Computed values

FeAlBP₃O₁₂ (P-3, #147), temperature: 300 | Boltzmann equation in the hybrid HSE06 | mean width of the phonons, as a share of their frequency, at 300 K by the Boltzmann equation in HSE06: 1.98 % | share of the lattice thermal conductivity that is tunnelling between modes at 300 K by the Boltzmann equation in HSE06: 9.92 %
LiWOF₄ (P4/n, #85), temperature: 300 | Boltzmann equation in the hybrid HSE06 | mean width of the phonons, as a share of their frequency, at 300 K by the Boltzmann equation in HSE06: 7.75 % | share of the lattice thermal conductivity that is tunnelling between modes at 300 K by the Boltzmann equation in HSE06: 24.39 %
CuCmO₂ (R-3m, #166), temperature: 300, grain: 50 | Boltzmann equation in the hybrid HSE06 | mean width of the phonons, as a share of their frequency, at 300 K by the Boltzmann equation in HSE06: 3.08 % | share of the lattice thermal conductivity that is tunnelling between modes at 300 K by the Boltzmann equation in HSE06: 0.97 %
K₆MgCl₈ (Cmce, #64) | Boltzmann equation in the hybrid HSE06 | mean width of the phonons, as a share of their frequency, at 300 K by the Boltzmann equation in HSE06: 13.76 %
Cs₂GeO₃ (C2/m, #12), temperature: 300 | Boltzmann equation in the hybrid HSE06 | mean width of the phonons, as a share of their frequency, at 300 K by the Boltzmann equation in HSE06: 13.34 %